{"formula": "Ag₅Sn", "sg": "No. 155", "xc": "HSE12", "min. optical phonon freq. at Γ (imag. as negative) [cm^-1]": 65.36}
{"formula": "LiNbOsSn", "sg": "No. 216", "xc": "SevenNet-l3i5+D3(BJ) (machine-learned potential)", "remark": "without LO-TO splitting", "highest-frequency Γ mode without LO–TO splitting [cm^-1]": 395}
{"formula": "Ca4YScSe6", "sg": "C2/m", "xc": "PBEsol", "min. optical phonon freq. at Γ (imag. as negative) [cm^-1]": 97.60}
{"formula": "CuPN2", "sg": "I-42d", "case": "+2.25% uniaxial strain along [110], other dimensions held", "xc": "r²SCAN", "average nearest-neighbour interatomic distance [angstrom]": 1.762, "distance from phosphorus to the closest atom in its first coordination shell [angstrom]": 1.649, "maximum distance from P to its first-shell neighbors [angstrom]": 1.652}
{"formula": "ordered Ba₀.₂₅Ca₀.₇₅O", "sg": "No. 65", "xc": "SevenNet-l3i5+D3(BJ) (machine-learned potential)", "mean atomic volume [Å^3/atom]": 15.8}
{"formula": "TiTaGe₂", "sg": "No. 47", "xc": "PET-OMat-S (machine-learned potential)", "formation energy from the elements [eV/atom]": -0.26}
{"formula": "V₃C₂N", "sg": "No. 71", "case": "+1% biaxial strain in the (001) plane", "xc": "r²SCAN", "maximum distance from C to its first-shell neighbors [angstrom]": 2.081, "ε_⊥ (normal to the (001) plane) [%]": -0.601}
{"formula": "Co₂AlSi", "sg": "No. 225", "xc": "LDA", "average DOS within approximately ±0.2 eV of the Fermi level [states/eV per atom]": 0.593, "Fermi velocity averaged over the Fermi surface [10⁵ m/s]": 3.454, "DOS spin polarization near E_F [%]": 2.01, "G_H [GPa]": 102.6, "VRH Young's modulus [GPa]": 268.6, "C11 [GPa]": 320.0}
{"formula": "ordered YAgSe₁.₅S₀.₅", "sg": "No. 8", "case": "at 2 GPa", "xc": "optB88-vdW", "mean atomic volume [Å^3/atom]": 24.5}
{"formula": "BaSrMgMoO₆", "sg": "No. 216", "xc": "r2SCANh", "mean atomic volume [Å^3/atom]": 12.7}
{"formula": "Ge₂BiSbSe₅", "sg": "No. 160", "xc": "rVV10", "remark": "without LO-TO splitting", "highest-frequency Γ mode without LO–TO splitting [cm^-1]": 200}
{"formula": "Cu₄ZrS₄", "sg": "No. 121", "case": "-1.6% biaxial strain in the (110) plane", "xc": "r²SCAN", "low-frequency dielectric constant": 10.1}